First-principles data

According to SevenNet-0+D3(BJ) (machine-learned potential), half-Heusler LaPtBi (F-43m) has a highest zone-centre vibration of the computed cell of 140.9 cm⁻¹.
According to DFT (PBE), an orthorhombic TiGeSi(110) slab (F222, #22) (t_film = 6.4 Å) has a surface energy of 1.51 J/m2.